Calculated properties

Q: What does PBE+D2 give for Sc4AlN5 [R-3m]?
A: The calculated band gap E_g is 0.15 eV.

Task: estimate the GGA-PBEsol result for MgZnSe2 [P3m1] (P3m1 order with 38% unlike pairs).
Answer: calculated band gap E_g 1.71 eV

Q: What does HSE06 give for monoclinic Ge₂STe [Pm] (biaxial ε_∥ = +0.8%, (001) plane)?
A: The calculated band gap E_g is 0.42 eV.

Task: estimate the r2SCAN+rVV10 result for orthorhombic WNb₂ReS₈ [Pmm2].
Answer: calculated band gap E_g 0.00 eV